We ran optPBE-vdW on CaSnTeO₆ [No. 149] (remark: without LO-TO splitting) and found that its maximum zone-center phonon frequency (no LO-TO splitting) is 636 cm⁻¹. We ran DFT-PBEsol on In₄Al₂AsSb₅ [No. 156] (remark: without LO-TO splitting) and found that its maximum zone-center phonon frequency (no LO-TO splitting) is 312 cm⁻¹. When YCo₂Ge₂ [No. 139] (+1.5% (001) biaxial strain) is calculated with MACE-MPA-0 (machine-learned potential) (remark: without LO-TO splitting), the maximum zone-center phonon frequency (no LO-TO splitting) is 269 cm⁻¹. We ran MACE-MPA-0 (machine-learned potential) on NbRuFe₄ [No. 216] (remark: without LO-TO splitting) and found that its maximum zone-center phonon frequency (no LO-TO splitting) is 249 cm⁻¹. We ran r2SCAN+D3(BJ) on TiSn₃S₄Se₄ [No. 156] (remark: without LO-TO splitting) and found that its maximum zone-center phonon frequency (no LO-TO splitting) is 338 cm⁻¹. When Ga₄Al₃P₇ [No. 160] is calculated with PET-OMAD-S (machine-learned potential) (remark: without LO-TO splitting), the maximum zone-center phonon frequency (no LO-TO splitting) is 453 cm⁻¹. We ran PET-MAD-S 1.6 (machine-learned potential) on Fr₂LuInI₆ [No. 225] (remark: without LO-TO splitting) and found that its maximum zone-center phonon frequency (no LO-TO splitting) is 124 cm⁻¹. When Ta₄NbW [No. 12] (+0.8% (010) biaxial strain) is calculated with DFT-r2SCAN (remark: without LO-TO splitting), the maximum zone-center phonon frequency (no LO-TO splitting) is 206 cm⁻¹.